Computed values

[r²SCAN shifted to the HSE06 gap] LuYO2(O2) (Cm): refractive index at long wavelengths = 1.91, electronic permittivity = 3.66, refractive index at 589 nm = 1.94, birefringence at long wavelengths = 0.141, birefringence at 589 nm = 0.150, Abbe number = 52
[r2SCAN meta-GGA] barium chloride hydroxide (#62): quadrupole coupling size (O) = 8.26 MHz, highest NQR line (O) = 2.48 MHz, field gradient Vzz (H) = 4.29 ×10²¹ V/m², field gradient's asymmetry (H) = 0.01, quadrupole coupling size (H) = 0.297 MHz, highest NQR line (H) = 0.223 MHz
[r²SCAN+rVV10] lithium tellurite (#15): electron mass within layers = 1.4 m_e, electron density of states mass = 3.8 m_e, effective density of conduction states at 300 K = 1.9e+20 per cm³, distance to the next conduction band = 0.32 eV, hole mass = 4.5 m_e, hole mass within layers = 4.5 m_e
[r2SCAN meta-GGA] As1 Ge1 Rh2 (#11): permittivity at 633 nm (ε1) = 16, permittivity at 633 nm (ε2) = 23
[HSE06 hybrid DFT] Br4 Cl3 Cs3 Pb2 (#44): calculated least direct gap = 2.74 eV, calculated band gap with spin-orbit coupling = 1.82 eV, calculated least direct gap with spin-orbit coupling = 1.82 eV
[r2SCAN meta-GGA] Au1 Hf1 N1 (#166): interband ε2 (3 eV) = 10, interband ε2 (5 eV) = 5.6
[r2SCAN meta-GGA] As2 Ca1 Cu1 Mn1 (#119): interband ε2 (3 eV) = 11, interband ε2 (5 eV) = 7.9
[r²SCAN+U] O8 Se2 Sm3 Ti3 (#11): volume = 14.9 Å³ per atom